With r²SCAN, we obtain for Rb<sub>2</sub>LiAs (space group Cmcm) a r2SCAN band gap without spin-orbit coupling of 1.13 eV.
Calculations on C<sub>5</sub>H<sub>18</sub>Cl<sub>3</sub>N<sub>5</sub>O<sub>3</sub>RuS (space group P2<sub>1</sub>) with r²SCAN yield a r2SCAN band gap without spin-orbit coupling of 2.14 eV.
With r²SCAN, we obtain for CeThO4 (space group P4/mmm) a r2SCAN band gap without spin-orbit coupling of 1.94 eV.
With r²SCAN, we obtain for K<sub>2</sub>LaSbTe<sub>4</sub> (space group P2/m) a r2SCAN band gap without spin-orbit coupling of 1.47 eV.